Task: estimate the DFT-HSE06 result for As on Zn's site in wurtzite ZnO (space group P63mc) (charge +2, spin 1/2, about C3v symmetry, nucleus: Zn with 4 O at 1.93 to 2.09 Å, 3.33 Å from the atom with the most spin, mean of 6 alike) (remark: this charge is never the stable one).
Answer: quadrupole coupling eQVzz/h of ⁶⁷Zn 23.8 MHz, field-gradient asymmetry η 0.19, net spin on the atom (in its Voronoi cell) 0.008 electrons, net s spin on the atom (in its PAW sphere) 0.002 electrons, net p spin on the atom (in its PAW sphere) 0.002 electrons and net d spin on the atom (in its PAW sphere) 0.002 electrons

Task: estimate the DFT-HSE06 result for a vacancy–W defect pair (V_Ga–W_In) in monoclinic IGZO (space group P2/m, monoclinic) (Ga and Zn ordered in rows, charge +2, spin 1, on the In site with 6 O at a mean 2.19 Å, about C1 symmetry, nucleus: Zn with 4 O at 1.92 to 2.00 Å, 4.09 Å from the atom with the most spin) (remark: the sign means little, as η is near 1).
Answer: quadrupole coupling eQVzz/h of ⁶⁷Zn -12.3 MHz and field-gradient asymmetry η 0.93

Q: What does PBEsol on HSE06 geometries give for a Zn–C defect pair (Zn_Si–C_Si) in diamond cubic silicon (space group Fd-3m, cubic) (charge -1, spin 1/2, about Cs symmetry, nucleus: Zn with 1 C at 2.12 Å and 3 Si at 2.42 to 2.53 Å, part of the defect, 2.51 Å from the atom with the most spin)?
A: The quadrupole coupling eQVzz/h of ⁶⁷Zn is 24.1 MHz and the net spin on the atom (in its Voronoi cell) is 0.093 electrons.